Simulation summary

formula & symmetry & case & functional & remark & result \\
\hline
InAs(110) clean surface & - & reaction Ti(NMe2)4 → Ti(NMe2)3* + NMe2* (dissociative adsorption), 1.57 nm² cell & HSE06-D3(BJ)//r2SCAN+rVV10 & not checked against measurements & energy of adsorption before reaction, with negative values for bound states -1.51 eV; reaction energy relative to the separated reactants -1.22 eV \\
Nb4N3 & I4/mmm & H trapped at a vacancy of Nb, the lowest of the inequivalent Nb sites & r2SCAN & not checked against measurements & log₁₀ cv for 50% H trapping at 100 °C (cv in vacancies per host atom) -3.7; log₁₀ cv for 50% H trapping at 400 °C (cv in vacancies per host atom) -2.5; log₁₀ cv for 50% H trapping at 800 °C (cv in vacancies per host atom) -1.9 \\
Ru diffusion along the Σ7(321)[-111] STGB in fcc Rh & - & - & RPBE & the same calculation in r2SCAN missed its lab check & excess energy of Ru on a substitutional site over the most favorable Ru configuration there 0.00 eV; energy of the Ru_Rh–V_Rh pair relative to the most stable Ru state there 0.90 eV; ΔE of the Ru interstitial or interstitialcy vs. the most stable Ru configuration there 1.47 eV \\
θ-Al2O3 & - & Si_Al-v_O, charge 0, spin 1/2, on the Al site with 4 O at a mean 1.77 Å and the O site with 3 Al at a mean 1.79 Å, about C1 symmetry, nucleus: Si with 3 O at 1.70 to 1.75 Å and 1 Al at 2.45 Å, part of the defect, 3.27 Å from the atom with the most spin & PBEsol on HSE06 geometries & the isotropic part lacks core polarization & Si-29 contact hyperfine constant -398 MHz; ²⁹Si anisotropic HFCC A_aniso (A∥ = A_iso + 2A_aniso) -19.4 MHz \\
α-cristobalite SiO2(101) with 4.9 single silanols per nm² & - & band of the symmetric C-H stretch of CH3 bonded to O (3 modes per cell) at the reacting site after the step O-H* + Si(nPr)(OMe)3 → O-Si(OMe)3* + C3H8, 1.6 nm² cell & rev-vdW-DF2 & such values missed their lab check in r2SCAN+rVV10; the product may have lower forms & intensity-weighted band centre (harmonic) 2936 cm-1 \\
adsorbed SiHCl3 → adsorbed SiCl3 + adsorbed H on Ni/Si-terminated NiSi(111) bearing 1.3 iPr-amd ligands per nm² & - & 1.54 nm² cell, iPr-amd: N,N'-diisopropylacetamidinate & RPBE//rev-vdW-DF2 & the layer rearranges into a higher form than its reference, and a lower one may exist; the clean surface's cell may differ in width & change in transition-state energy from the clean surface, with both energies relative to the gas 0.70 eV \\
HfO2(001) (monoclinic, aminated, 3.8 bridging NH2 + 3.8 bridging OH per nm²) & - & surface N atom (bonded to 2 H, and to C of the adsorbate; donating an H bond to O; 1.7 Å above the adsorbate-free surface's top heavy atom) beside reacted CoCp(CO)2 (turned into C7H7CoNO2 (with NH2 from the slab, on Hf)), coverage 0.95 per nm² & r2SCAN on r2SCAN+rVV10 geometries & the surface is metastable, as it has a lower form; other products may be lower; less sure, as electrons probably drifted into a level that the hole pulls down & Bader charge on core-ionised N, counting the hole's positive charge -1.33 e \\
overall deposition reaction WCl5(g) + 5 Zn(C2H5)2(g) → W(s) + 5 Zn(C2H5)Cl(g) + 5 C2H4(g) + 5/2 H2(g) & - & - & r2SCAN+rVV10//rev-vdW-DF2 & this method missed its lab check, putting depositions too far uphill & ΔEel for the reaction 0.41 eV; ΔG_rxn (200 °C, each gas at 1 bar) -4.49 eV; ΔG_rxn (300 °C, each gas at 1 bar) -5.36 eV; ΔG_rxn (400 °C, each gas at 1 bar) -6.23 eV \\
amorphous InGaZnO_x (In/Ga/Zn molar ratio 1/4/1) & - & O atom (bonded to 1 Ga and 3 Zn; 2.13 Å from the defect) at interstitial H (charge +1; as a hydroxyl; nearest metals Zn at 2.4 Å, Ga at 2.5 Å, Ga at 2.5 Å, In at 2.7 Å and In at 2.8 Å) & HSE06 on r2SCAN geometries & such values missed their lab check; a learned potential made the glass; the sign means little, as η is near 1 & ¹⁷O quadrupolar coupling constant C_Q 2.67 MHz \\
amorphous In-Ga-Zn oxide (In:Ga:Zn = 1:3:6) & - & O atom (bonded to 4 Zn; 3.50 Å from the defect) at interstitial H (charge +1; as a hydroxyl; nearest metals Zn at 2.3 Å, Zn at 2.4 Å, Ga at 2.5 Å, Zn at 2.6 Å and Ga at 2.7 Å) & r2SCAN & not checked against measurements; a learned potential made the glass; without the cell's charged background, about 0.2 eV higher per unit of positive charge; with the core hole its sign may differ & initial-state ΔBE(O 1s) vs. the O mean in the defect-free film 0.33 eV; initial-state O 1s core-level shift (CLS) from the same atom's binding energy in the pristine structure 0.17 eV \\
bare Ir(111) & - & N atom (bonded to 2 C and Hf, and to Ir of the surface; one of 2 alike) of intact adsorbed HfCp(NMe2)3, coverage 0.98 per nm² & r2SCAN on r2SCAN+rVV10 geometries & partly dissociated, with a bond stretched by over 18% & ground-state Bader charge of N -1.15 e; Bader charge on core-ionised N, counting the hole's positive charge -1.16 e; increase in the adsorbate's Bader electron population with the core hole (an overestimate of the charge transfer) 0.73; initial-state ΔBE(N 1s) range across like atoms (max − min) 0.08 eV \\
NH2N(ads) → NHN(ads) + H(ads) on the Pt(111) surface & - & - & optB88-vdW//rev-vdW-DF2 & not checked against measurements & reaction energy for separately adsorbed reactants and products 0.08 eV \\
Pt2Al3 & P-3m1, No. 164 & isolated 0.42 nm thick (01-12) slab, 6 atomic layers, 300 K, current along [2-1-10] & RPBE on rescaled r2SCAN geometries & not checked against measurements & ballistic-limit G/W (chemical potential shift Δμ = -0.2 eV) 4.81 G₀/nm; ballistic-limit G/W (chemical potential shift Δμ = -0.1 eV) 4.86 G₀/nm; ballistic-limit G/W (chemical potential shift Δμ = +0.1 eV) 3.68 G₀/nm; ballistic-limit G/W (chemical potential shift Δμ = +0.2 eV) 3.19 G₀/nm \\
first transition state in the aqueous cleavage of the Hf-O bond of Hf(OH)3-OY(OH)2(H2O) (a cluster model of doped or mixed HfO2) by HF with H3O⁺ & - & 3 further explicit waters, etchant at 1 mol/L, its parts already together, a path on which the metal first binds the new group; at this point: Hf-F forms & B3LYP-D4/C-PCM & - & imaginary frequency (absolute value) 78 cm-1 \\
uncovered Ni(111) surface & - & etch step CCl4(g) → CCl3 (on 3 Ni) + Cl (on 3 Ni), where the CCl3 is held only through its Cl, with no bond from its C to the surface (CCl4 breaking its C-Cl bond), 0.83 nm² cell & r2SCAN+rVV10 & a far lower form of the product probably exists & change in zero-point energy from the separated reactants to the product -0.04 eV \\
interstitial Si near the interface of SiO2 on Si3N4 & - & 6.6 Å into the amorphous Si3N4 from interface 2, bonded to 4 N at charge +4, bonded to 1 H + 2 N + 1 Si at charge -2 & HSE06 & one site in one model; includes a wider rearrangement of the stack; the defect moves or rebonds away from this site; not converged with the cell's size; its depth differs with its charge; this method missed its lab check & disproportionation energy U_eff for 2 D^q → D^(q+1) + D^(q−1), q = -1 -0.53 eV \\
reaction SiH2(NH2)2 + H2O2 → SiH(OH)(NH2)2 + H2O in aqueous solution & - & undissociated molecules at 1 mol/L in pure water, no explicit solvent & ωB97M-V/SMD//B3LYP-D4 & checked against only a few measurements & ΔG of reaction (25 °C) -446.3 kJ/mol; Eel(products) − Eel(reactants) -464.7 kJ/mol \\
unpassivated tetragonal W2N(001) slab with the β-Mo2N structure & - & ordered monolayer of the carboxylic acid C9H18O2 (R-COOH → RCOO* + ½ H2, R = octyl), 5.46 molecules per nm², 1 per cell & optB88-vdW on rev-vdW-DF2 geometries & not checked against measurements; noisy by about 0.05 eV & work function Φ of the uncoated substrate 4.23 eV \\
substitutional N on an O site near the amorphous SiO2/amorphous InGaZnO4 interface & - & 1.3 Å into the amorphous SiO2 from interface 1 & HISS & one site in one model; the same calculation in HSE06 missed its lab check & Fermi level above the amorphous InGaZnO4 VBM at which charge states +1 and 0 have equal formation energy 1.35 eV; Fermi level above the amorphous InGaZnO4 VBM at which charge states 0 and -1 have equal formation energy 2.47 eV \\
MgO & - & Ag_Mg, charge 0, spin 1/2, about D4h symmetry, nucleus: Mg with 6 O at 2.09 to 2.13 Å, 2.99 Å from the atom with the most spin, mean of 8 alike & PBEsol on HSE06 geometries & the isotropic part lacks core polarization & ²⁵Mg isotropic hyperfine coupling constant 0.63 MHz; anisotropic ²⁵Mg hyperfine coupling constant b (A∥ = a + 2b) -0.10 MHz \\
gaseous CrCp(OH) & - & name: (cyclopentadienyl)(hydroxo)chromium & ωB97M-V without VV10//ωB97X-D3(BJ) & not checked against measurements & isotropic static electronic polarizability 12.8 Å³ \\
anatase TiO2 with 1 Y for Ti and 1 V for Ti in 16 formula units & - & lowest arrangement found, stress-free, space group P1 & r2SCAN+rVV10 & not checked against measurements & VBM O fraction 0.97; vanadium character of the conduction-band-edge states 0.75; oxygen character of the conduction-band-edge states 0.15; titanium character of the conduction-band-edge states 0.10 \\
a-In-Ti-O (In:Ti = 5:1) containing an H_i defect & - & 155-atom sample no. 6 & HSE06 & a learned potential made the glass; the activation energy is too high, to judge by measurements on In-Ga-Zn oxides & Em (long-range, from the deepest site), q = +1 1.41 eV \\
hydroxylated anatase TiO2(001), with 4.7 terminal OH per nm² & - & C atom (in C5H9N2, which has no bond to the surface; bonded to H and 2 N) of reacted 1,3-dimethylimidazol-2-ylidene (turned into C5H9N2 (with H from the slab, with no bond to the surface)), coverage 0.78 per nm² & PBEsol ΔSCF on r2SCAN+rVV10 geometries & the real surface's full reconstruction is left out; other products may be lower & EB(C 1s) (adsorbate-free surface E_vac = 0, calibrated to one experimental line) 293.34 eV \\
protolytic elimination of HCl from Nb(CH3)3Cl2 + HI to form Nb(CH3)3ClI in the gas phase & - & - & ωB97M-V//ωB97X-D3(BJ) & this method missed its lab check on transition metals' reaction enthalpies & ΔrH(298 K) 21.6 kJ/mol; ΔrG(100 °C, 1 bar) 19.8 kJ/mol; ΔrG(200 °C, 1 bar) 19.4 kJ/mol; ΔrG(300 °C, 1 bar) 19.0 kJ/mol; ΔrG(400 °C, 1 bar) 18.7 kJ/mol \\
a-InZnO (In:Zn = 2:1) & - & O atom (bonded to 4 In; 3.24 Å from the defect) at an O vacancy holding one H (charge +1; as H on metal; the missing O was bonded to 3 In and 1 Zn; nearest metals Zn at 2.0 Å, In at 2.1 Å, In at 2.2 Å, In at 2.8 Å and In at 3.5 Å) & r2SCAN & such values missed their lab check; a learned potential made the glass & ¹⁷O quadrupolar coupling constant C_Q 2.32 MHz; electric field gradient asymmetry parameter 0.48 \\
a single Al adatom at an A step (with a square microfacet) of Mg(0001) & - & - & transition-state theory on RPBE with r2SCAN+rVV10's prefactor & the same calculation in r2SCAN+rVV10 missed its lab check on barriers; the adatom is metastable, as it's lower once it enters or rearranges the surface; the prefactor is assumed, and may be tenfold off; only a scale, as the barrier is under 3 kT & exchange-mediated step-descent rate per path, 100 °C 1.5e+11 s⁻¹; exchange-mediated step-descent rate per path, 250 °C 3.4e+11 s⁻¹; exchange-mediated step-descent rate per path, 400 °C 5.3e+11 s⁻¹ \\
AlN & - & C_i, charge +1, Cs symmetry & PBEsol at r2SCAN's lattice & - & C-N bond distance at the defect site 1.247 angstrom \\
cubic ZnS & - & F_S, with the pure elements as reservoirs & r2SCAN with HSE06 band edges & not checked against measurements & defect formation enthalpy with the Fermi energy at midgap -0.90 eV; stable charge state q at midgap EF 1 e \\
perovskite SrTiO3 with 2 Sr replaced by Na and 2 Ti by Nb in a supercell of 8 formula units & - & one quasi-random cell, stress-free, space group P1, pseudocubic axes a ≤ b ≤ c & PBEsol on r2SCAN+rVV10 geometries & not checked against measurements; functionals give different space groups & site-averaged aa component of the Ti Born effective charge tensor 7.06 e; average Born effective charge of Ti along the b axis 6.60 e; average c-axis Born charge of titanium 6.94 e; site-averaged aa component of the Nb Born effective charge tensor 8.17 e; average Born effective charge of Nb along the b axis 8.06 e; average c-axis Born charge of niobium 8.15 e \\
Nb(110) + 4.3 Br/nm² (adsorbed on the bare surface) & - & removal of one surface atom as NbBr3(g), 0.92 nm² cell & RPBE//r2SCAN+rVV10 & not checked against measurements; an upper bound & E_removal (easiest site found, any ligands from the surface) 6.94 eV \\
oxygen atom transfer between Ru(CO)3 and N2O to give RuO(CO)3 and N2 in the gas phase & - & - & PW6B95-D3(BJ)//ωB97X-D3(BJ) & the same calculation in ωB97M-V missed its lab check on transition metals' reaction enthalpies & ΔrH(298 K) -233.7 kJ/mol \\